Calculated properties

compound & symmetry & case & method & density of states within about 0.2 eV of the Fermi level [states/eV per atom] & spin polarisation near the Fermi level [%] & largest spin moment on one atom [μB] \\
\hline
tetragonal Fe2CoNi(110) slab & P4/mmm, #123 & film thickness 4.0 Å & LDA & 0.949 & -59.76 & 2.741 \\
tetragonal TiNbO4 & I-4m2, #119 & - & r2SCAN & 0.425 & 78.50 & 0.506 \\